DFT results

According to HSE06 on r2SCAN+rVV10 geometries, an antiparallel bilayer of SnS2 in AbC AcB stacking (under a vertical pressure of 4 GPa, sites lettered from the bottom, anions in capitals) (remark: not checked against measurements) has an average electrostatic potential at the top-layer atoms relative to the bottom-layer atoms of 34.5 mV.